Simulation summary

Crystal, Space group, Functional, Remark, Energy of mixing from Al2S3 and Al2Te3 in the I41md structure [meV/atom]
ordered Al2Te2.5S0.5, Cm, PBE0, doubtful: it includes the strain energy of another functional's geometry, 0.258